Formula; Space group; Method; Remark; Highest phonon wavenumber at q = 0 (without LO–TO splitting) [cm⁻¹]
CuIn2Ni2; No. 164; MACE-MPA-0 (machine-learned potential); without LO-TO splitting; 202
C4H5BrN2O; No. 2; PET-OMat-S+D3(BJ) (machine-learned potential); without LO-TO splitting; 3546